Simulation summary

[HSE06] La₂Ni₄Sb₂CN [C2/m], [010] axis strained uniaxially by +0.75%: calculated band gap = 0.0 eV
[LDA] Sn₂CuTe₂F₂ [P-4m2] (remark: doubtful: it includes the strain energy of another functional's geometry): formation energy per atom = -1.0 eV atom⁻¹
[PBEsol] CaTiPb2O6 [P4mm], -0.75% biaxial strain in the (001) plane: electron effective mass = 0.41 m_e
[r²SCAN] Zn3Hg5Se4Te4 [Cm]: spectral reflectance at 589 nm = 31.07 %, refractive index n (λ = 589 nm) = 3.389, Im(ñ) at 589 nm = 0.633, refractive index n (λ = 193 nm) = 1.734, Im(ñ) at 193 nm = 1.963